compound	case	functional	remark	Φ_bare [eV]
pristine (111) facet of Ir	ordered monolayer of the alcohol C4H10O (R-OH → RO* + ½ H2, R = butyl), 3.93 molecules per nm², 1 per cell	r²SCAN+rVV10 on rev-vdW-DF2 geometries	not checked against measurements	5.64